First-principles data

[a switching path (energies and Berry phases in r2SCAN+rVV10)] SnGeP2Se6 (P1): intrinsic coercive electric field E_c = 17.5 MV/cm
[a switching path (energies and Berry phases in r2SCAN)] AlO(OH) (R3m): intrinsic coercive electric field E_c = 8.4 MV/cm
[a switching path (energies and Berry phases in r2SCAN)] orthorhombic Rb2ZrTe2Se (#36): intrinsic coercive electric field E_c = 7.3 MV/cm
[a switching path (energies and Berry phases in r2SCAN+U)] rhombohedral LiFe2NbO6 (#146): intrinsic coercive electric field E_c = 85.1 MV/cm
[a switching path] orthorhombic PbGe2S3 (#36): intrinsic coercive electric field E_c = 6.7 MV/cm
[a symmetry test for polarity (on r2SCAN+rVV10's structure)] orthorhombic Rb2NaAlBi2 (#72): intrinsic coercive electric field E_c = 0.0 MV/cm, ratio of the ideal switching field to the depolarizing field P/ε0 = 0.0 %, ratio of the polar well depth to the switching barrier = 0.0 %
[a switching path (energies and Berry phases in r2SCAN)] Li3CuBr3Cl (P3m1): intrinsic coercive electric field E_c = 21.5 MV/cm
[a symmetry test for polarity (on r2SCAN+rVV10's structure)] orthorhombic TlCaCl3 (#62): intrinsic coercive electric field E_c = 0.0 MV/cm
[a switching path (energies and Berry phases in r2SCAN+rVV10)] triclinic PbHg2I6 (#1): intrinsic coercive electric field E_c = 3.7 MV/cm